Computed values

Calculations on the etch step *MoBr2 + *Br → MoBr3(g) (the Mo is an adatom, and takes Br from the terrace) on Mo(110) with 3.6 Br per nm² on its terrace (1.12 nm² cell) with r2SCAN+rVV10 (remark: other bonds change too) yield a molybdenum-bromine distance in the transition-state geometry, for the bond that forms of 3.07 angstrom, a r‡(Mo-Br), shorter of two cleaved bonds of 2.81 angstrom, a Mo-Br interatomic distance at the saddle point, longer of two bonds the reaction breaks of 3.87 angstrom and a lower bound on ν‡, the imaginary frequency at the saddle point of 53 1/cm.